DFT results

- Y$_{3}$InN$_{4}$ (Pm$\bar{3}$m, #221): r2SCAN meta-GGA energy of formation -1.42 eV/atom
- LaYAl$_{2}$O$_{6}$ (Pmc2$_{1}$, #26): DFT (PBE) energy of formation -3.27 eV/atom
- K$_{2}$CuF$_{4}$ (I4/mmm, #139): r2SCAN+rVV10 energy of formation -2.58 eV/atom
- CaEuOTe (P4/nmm, #129): r2SCAN meta-GGA energy of formation -2.53 eV/atom